D022 TaGa$_3$ was studied in WC, where its density of states N(E) averaged over approximately E$_F$ ± 0.2 eV equals 0.194 states/eV per atom. intermetallic CdIn (Fd-3m) was studied in PET-OMat-S (machine-learned potential), where its E$_{form}$ equals 0.0 eV/atom.